Simulation summary

compound, symmetry, case, method, remark, result
Mg₂Zr₂PdPt₃, #44, -, SevenNet-l3i5 (machine-learned potential), -, E_f -0.92 eV atom⁻¹
Hg₂ZnTe₃(100) surface, #119, film thickness 9.0 Å, r2SCAN meta-GGA, -, ionization potential (IP) 5.16 eV
Ti2NbB4, Immm, -, GGA-PBEsol, -, N(E) within ~0.4 eV of EF 0.322 states/eV per atom
Rh3Co4, R-3m, "(11-20) surface, 3.9 Å film", r2SCAN meta-GGA, -, total magnetic moment per atom 1.67 μB per atom
La₂Ni₂SbP, #187, "Au_{Ni} defect (next to 3 Sb), 1 of 8 replaced", GGA-PBEsol, -, energy of substitution 0.23 eV
YBiSe, #129, "S_{Se} defect, 12.5% S doping", AM05, "doubtful: the k-mesh, or the interpolation on it, may be too coarse", N(E) within ~0.4 eV of EF 0.160 states/eV per atom
Hf₃GaN(110) surface, #63, film thickness 12.7 Å, GGA-PBEsol, -, work function φ 3.54 eV
Ca₂PdCuAl₄(010) surface, #38, film thickness 8.3 Å, r2SCAN+SOC, doubtful: it includes the strain energy of another functional's geometry, surface energy σ 1.31 J m-2
Rb₂Te₅(001) surface, #12, film thickness 10.2 Å, PET-MAD-S 1.6 (machine-learned potential), -, surface energy σ 0.17 J m-2
Nb₁₄PtSn, #65, -, HSEsol, -, N(E) within ~0.4 eV of EF 0.801 states/eV per atom
Fe₂RuB₃, #155, -, HSE06 hybrid DFT, -, theoretical band gap 0.00 eV
Ca₂In₄O₇N, #1, distant pair, HSE06 hybrid DFT, -, theoretical HOMO-LUMO energy gap ΔEHL 1.632 eV; net spin magnetisation per cell 2 μB; maximum local spin moment 0.700 μB
BaIrPtO6, P312, "neutral Pt interstitial, 27-atom cell", BLYP, -, net spin magnetisation per cell 4.999 μB; maximum local spin moment 0.772 μB
Ca4IrRh2PtSi4, Pm, -, MACE-MPA-0 (machine-learned potential), -, incompressibility 79 GPa
Ba2Pd4AuSn3, P-4m2, -, optPBE-vdW, doubtful: it includes the strain energy of another functional's geometry, E_f -0.68 eV atom⁻¹
FeCoPtNi, #47, -, GGA-PBEsol, -, unit-cell parameter a 3.584 Å; b-axis length 3.608 Å; lattice parameter c 3.685 Å